First-principles data

otherwise H-covered Ge(001)-2×1, reaction Si(SiH3)4(g) → Si(SiH3)3* + SiH3* (dissociative adsorption) at the two atoms of one dimer (bare Ge and bare Ge), 2.56 nm² cell by r2SCAN+rVV10 -> Si-Ge distance at the transition state (a bond that the reaction forms, shorter of two) 2.55 Å, Si-Ge distance at the transition state (a bond that the reaction forms, longer of two) 3.03 Å, Si-Si distance at the transition state (a bond that the reaction breaks) 2.50 Å, lower bound on the transition state's imaginary frequency 181 cm-1